Calculated properties

r2SCAN meta-GGA gives a Ga atom (bonded to 4 O; 3.94 Å from the defect) (the higher in shift of 2 such) at interstitial H (charge +1; as a hydroxyl; nearest metals Zn at 2.7 Å, Zn at 2.7 Å, Zn at 2.7 Å, Zn at 3.5 Å and In at 3.8 Å) in amorphous InGaZnO4 with a low mass density of 5.24 g cm⁻³ (remark: not checked against measurements; a learned potential made the glass; without the cell's charged background, about 0.2 eV higher per unit of positive charge; with the core hole its sign may differ) an initial-state gallium 1s core-electron binding energy minus its mean value in the film without defects of 0.23 eV and an initial-state ΔBE(Ga 1s) vs. the same atom without the defect of 0.06 eV.